DFT results

- Ge, C-F pair ($\mathrm{C_{Ge}}$–$\mathrm{F_{i}}$), at the measured lattice, charge +1, Cs symmetry: DFT-r2SCAN shortest F–Ge bond length at the defect (64-site supercell, single k-point) 1.876 Å, average distance between the defect C and its 2 neighbouring Ge atoms in a supercell of 64 lattice sites sampled at a single k-point 2.054 Å, total spin magnetic moment 0 μB